Simulation summary

r2SCAN+U shifted to the HSE06 gap run on BiCrTeO6 (space group P-31c) finished: refractive index for 589 nm light polarised normal to the c axis = 2.23, refractive index along the c axis at 589 nm = 2.18
r2SCAN+rVV10 shifted to the HSE06 gap run on La3YTe6 (space group Pnnm) finished: refractive index n along [100] at λ = 589 nm = 3.61, nb(589 nm) = 3.73, refractive index along the c axis at 589 nm = 3.85
r2SCAN+rVV10 shifted to the HSE06 gap run on Cs2PdBr3Cl (space group Amm2) finished: refractive index n along [100] at λ = 589 nm = 1.64, nb(589 nm) = 1.90, refractive index along the c axis at 589 nm = 1.86
r2SCAN+rVV10 shifted to the HSE06 gap run on C16H20Cl2FeMnN6O2 (space group P-1) finished: principal index of refraction at λ = 589 nm with vibration direction 36° from c = 1.64, refractive index at 589 nm in a direction 33° from the a axis = 1.75, refractive index n at 27° from [010] (λ = 589 nm) = 1.80
r2SCAN+rVV10 shifted to the HSE06 gap run on C12H9ClN4Pt (space group C2/c) finished: principal index of refraction at λ = 589 nm with vibration direction 30° from c = 1.63, nb(589 nm) = 2.21, refractive index at 589 nm in a direction 20° from the a axis = 2.27
r2SCAN+U shifted to the HSE06 gap run on CaMn2Si4O12 (space group P1) finished: refractive index at 589 nm in a direction 12° from the a axis = 1.73, principal index of refraction at λ = 589 nm with vibration direction 14° from c = 1.84, refractive index n at 26° from [010] (λ = 589 nm) = 1.91
r2SCAN+rVV10 shifted to the HSE06 gap run on h-BN finished: refractive index for 589 nm light polarised normal to the c axis = 2.09, refractive index along the c axis at 589 nm = 1.71 [lab value: refractive index = 2.1 (hexagonal (h-BN), in the basal plane), refractive index = 1.72 (hexagonal graphite-type, at 589 nm, along c)]
r2SCAN shifted to the HSE06 gap run on strontium rhodium fluoride SrRhF6 (space group R-3) finished: refractive index for 589 nm light polarised normal to the c axis = 1.69, refractive index along the c axis at 589 nm = 1.76
r2SCAN+rVV10 shifted to the HSE06 gap run on cadmium gallium selenide Cd5Ga2Se8 (space group I-4m2) finished: refractive index for 589 nm light polarised normal to the c axis = 2.79, refractive index along the c axis at 589 nm = 2.85
r2SCAN+rVV10 shifted to the HSE06 gap run on RbCrP2Se5S2 (space group C2) finished: index of refraction at 589 nm for light polarized perpendicular to the ab-plane = 2.44, nb(589 nm) = 2.77, refractive index n along [100] at λ = 589 nm = 2.77
r2SCAN shifted to the HSE06 gap run on NaAg5F6 (space group C2/m) finished: principal index of refraction at λ = 589 nm with vibration direction 46° from c = 1.91, refractive index at 589 nm in a direction 30° from the a axis = 1.91, nb(589 nm) = 1.93
r2SCAN+rVV10 shifted to the HSE06 gap run on rubidium copper antimonide Rb5CuSb2 (space group R-3m) finished: refractive index for 589 nm light polarised normal to the c axis = 2.95, refractive index along the c axis at 589 nm = 3.86
r2SCAN+rVV10 shifted to the HSE06 gap run on C14H13AgClN5O4 (space group P21/m) finished: principal index of refraction at λ = 589 nm with vibration direction 39° from c = 1.61, nb(589 nm) = 1.82, refractive index at 589 nm in a direction 31° from the a axis = 2.27
r2SCAN shifted to the HSE06 gap run on Rb3LiOsO4 (space group C2/c) finished: nb(589 nm) = 1.92, principal index of refraction at λ = 589 nm with vibration direction 9° from c = 1.94, RI at 589 nm (almost normal to the bc plane) = 2.02
r2SCAN shifted to the HSE06 gap run on CaMg2AsN (space group P4/mmm) finished: refractive index for 589 nm light polarised normal to the c axis = 3.23, refractive index along the c axis at 589 nm = 3.41
r2SCAN+U+rVV10 shifted to the HSE06 gap run on TlMoOI4 (space group C2) finished: refractive index at 589 nm in a direction 8° from the a axis = 2.89, index of refraction at 589 nm almost perpendicular to the ab-plane = 3.08, nb(589 nm) = 3.35
r2SCAN+rVV10 shifted to the HSE06 gap run on C15H13N3O4 (space group P21) finished: principal index of refraction at λ = 589 nm with vibration direction 38° from c = 1.69, nb(589 nm) = 1.87, refractive index at 589 nm in a direction 42° from the a axis = 2.32
r2SCAN+U+rVV10 shifted to the HSE06 gap run on manganese iron chloride MnFeCl4 (space group C2/m) finished: index of refraction at 589 nm for light polarized perpendicular to the ab-plane = 1.85, refractive index n along [100] at λ = 589 nm = 1.91, nb(589 nm) = 1.92
r2SCAN shifted to the HSE06 gap run on samarium indium sulfide Sm3InS6 (space group Pnnm) finished: refractive index n along [100] at λ = 589 nm = 2.85, nb(589 nm) = 2.99, refractive index along the c axis at 589 nm = 2.90
r2SCAN+U shifted to the HSE06 gap run on scandium vanadium oxide ScV2O6 (space group Cm) finished: principal index of refraction at λ = 589 nm with vibration direction 9° from c = 2.28, nb(589 nm) = 2.47, RI at 589 nm (almost normal to the bc plane) = 2.65
r2SCAN+rVV10 shifted to the HSE06 gap run on Ba(NH3)2Se2 (space group P-1) finished: refractive index n along [100] at λ = 589 nm = 1.98, refractive index n at 8° from [010] (λ = 589 nm) = 1.98, index of refraction at 589 nm almost perpendicular to the ab-plane = 2.22
r2SCAN+rVV10 shifted to the HSE06 gap run on Ge3As2P (space group C2/m) finished: RI (589 nm, ⊥ bc plane) = 3.80, nb(589 nm) = 4.12, refractive index along the c axis at 589 nm = 4.28
r2SCAN+rVV10 shifted to the HSE06 gap run on RbCuInCl6 (space group C2) finished: principal index of refraction at λ = 589 nm with vibration direction 41° from c = 1.66, refractive index at 589 nm in a direction 46° from the a axis = 1.75, nb(589 nm) = 1.78
r2SCAN shifted to the HSE06 gap run on WTe3O12 (space group P2) finished: RI at 589 nm (almost normal to the bc plane) = 2.01, nb(589 nm) = 2.07, principal index of refraction at λ = 589 nm with vibration direction 5° from c = 2.09